## cubic Pd5NiSe8 (space group F-43m, No. 216)
HSE06 results
calculated band gap: 0.0 eV

## tetragonal Co3Fe (space group P4/mmm, No. 123)
r2SCAN results
width of the photon-energy range with hyperbolic dispersion: 0.00 eV
⟨ε_2^inter⟩ (800–2500 nm): 30

## monoclinic AgNaKP (space group P2_1/m, No. 11)
r²SCAN + SOC results
energy separation of the spin-split valence bands: 0.00 meV
valence-band linear Rashba/Dresselhaus spin-splitting coefficient: 0.00 eV Å
conduction-band spin splitting Δ_c: 0.00 meV
linear spin-splitting coefficient of the conduction band: 0.00 eV Å

## tetragonal Ir4TaSr2Ge3 (space group P-4m2, No. 115)
r2SCAN results
per-atom electron population of the occupied Ge(4p) states: 3.0
barycentre of the filled part of the Ge 4p band referenced to the Fermi energy: -3.99 eV

## trigonal ZrTeSe (space group P3m1, No. 156)
r²SCAN+rVV10 results
C11: 91.9 GPa
C12: 19.8 GPa
C13: 9.5 GPa
C33: 37.6 GPa
C44: 11.9 GPa
C14: -3.4 GPa

## tetragonal CuRhSrAs2 (space group I-4m2, No. 119)
r2SCAN results
partial DOS of Sr 4d states at E_F per eV and Sr atom: 0.43
partial DOS of Rh 4d states at E_F per eV and Rh atom: 1.01
partial DOS of Cu 3d states at E_F per eV and Cu atom: 0.26
partial DOS of As 4s states at E_F per eV and As atom: 0.041
partial DOS of As 4p states at E_F per eV and As atom: 0.57

## tetragonal Zn9Au2Ba (space group I4_1/amd, No. 141)
r2SCAN results
average Bader charge of Ba: 1.19 e
average Bader charge of Au: -1.06 e
average Bader charge of Zn: 0.10 e

## CsPuO2 (space group R-3m)
r2SCAN results
calculated band gap including spin-orbit coupling: 0.00 eV

## YPt2Zn (space group Pnma)
r2SCAN results
intraband plasma frequency: 3.75 eV
Fermi-surface rms average of v_F: 4.52 ×10⁵ m/s
ρ_0λ product: 18.0 ×10⁻¹⁶ Ω m²
minimum unscreened plasma frequency: 3.05 eV
largest intraband plasma frequency: 4.83 eV
ρλ product along the best axis: 11.7 ×10⁻¹⁶ Ω m²

## orthorhombic Pt3Ca2 (space group Cmce, No. 64)
r2SCAN results
partial DOS of Ca 3d states at E_F per eV and Ca atom: 0.13
partial DOS of Pt 5d states at E_F per eV and Pt atom: 0.20

## monoclinic AgLaSrTe3 (space group C2/m, No. 12)
r²SCAN+rVV10 results
average Bader volume of Ag: 24.8 Å^3
average Bader volume of Sr: 20.9 Å^3
average Bader volume of La: 23.1 Å^3
average Bader volume of Te: 44.0 Å^3

## monoclinic C5H12AlN (space group P2_1/c, No. 14)
r²SCAN+rVV10 results
CBM effective mass: 2.10 mₑ